1. Hf7ZrC8 (C2/m), N substituting for C (site 3 of 5), 6.25% N: DFT (PBE) length of lattice vector a 10.40 angstrom, b 4.648 angstrom, lattice constant c 9.298 angstrom, average bond length at the dopant site (6 nearest neighbors) 2.332 angstrom, change in cell volume per atom -0.391 %
2. tetragonal Cu₂Sb (P4/nmm), Au_Cu (9-fold site), substituted fraction x = 1/16: RPBE DOS within ~0.4 eV of E_F 0.293 states/eV per atom
3. monoclinic AsPS₃ (P2₁/c): HSE06@PBE calculated bandgap 2.48 eV
4. trigonal InGaSe₂ (P3̄m1), isolated sheet, layer number N = 1: rev-vdW-DF2 E_form -0.45 eV atom⁻¹
5. SnSi7C6Ge2 (Pm): r2SCAN+D3(BJ)-ATM DOS within ~0.4 eV of E_F 0.095 states/eV per atom
6. orthorhombic ZrTi₂N₃ (Immm): DFT (PBE) (remark: without LO-TO splitting) top zone-centre optical mode 559 cm-1
7. (010)-oriented monoclinic CoAgAs₄ surface (P2₁/c), 6.0-Å-thick slab: DFT (PBE) E_surf 0.45 J m-2
8. (100)-oriented N-melilite La₂Si₃N₄O₃ surface, 3.9-Å-thick slab: r2SCAN meta-GGA electron affinity χ 1.48 eV
9. trigonal In₂GaN₃ (P3m1), Sn_Ga (site 1 of 2), substituted fraction x = 1/6: DFT (PBE) (remark: doubtful: it includes the strain energy of another functional's geometry) substitution energy E_sub 1.05 eV
10. CaSr₃, film with its surfaces parallel to the (111) planes, roughly 14 angstroms thick: r2SCAN meta-GGA electron work function 2.74 eV
11. CdSnCl6, neutral Cl-on-Sn antisite in a sheet, 32-atom cell: DFT (PBE) electron affinity χ 7.36 eV
12. NiCu (P-6m2), Pt substituting for Ni, 1 in 18: DFT (PBE) substitution energy E_sub -0.46 eV